First-principles data

Formula; Symmetry; measured; Theory; Bulk elastic modulus [GPa]
AlC4Ti2W2Zr; P63/mmc; -; DFT-r2SCAN; 239
wurtzite OZn; -; bulk modulus = 142.6 GPa (zincite, single crystal, 298 K, adiabatic, constant electric field); DFT-r2SCAN; 150
Y2O3; R-3c; Y2O3 (Ia-3): bulk modulus = 145 GPa; DFT-r2SCAN; 148
ReWZr; Imma; -; DFT-r2SCAN; 245
Ti9C4; P31m; -; DFT-r2SCAN; 147
Hf2N4Pa3Si2Th; I-4m2; -; DFT-r2SCAN; 195
Ga2Ti7O6; C2/m; -; DFT-r2SCAN; 179
TiRhAs; Pnma; -; DFT-r2SCAN; 194
DyRu2Si2; I4/mmm; -; DFT-r2SCAN; 163
CoRu7; P-6m2; -; DFT-r2SCAN; 313
InOSc2; P63/mmc; -; DFT-r2SCAN; 109
Ta3N; I4/mmm; -; DFT-r2SCAN; 257
Ruddlesden-Popper SrLa2Al2O7; I4/mmm; bulk modulus = 137 GPa; DFT-r2SCAN; 177
ErIr6Zr; P4/mmm; -; DFT-r2SCAN; 260
FeB-type TiSi; Pnma; -; DFT-r2SCAN; 155
B12Os2ReTi8V; Pmmm; -; DFT-PBEsol; 274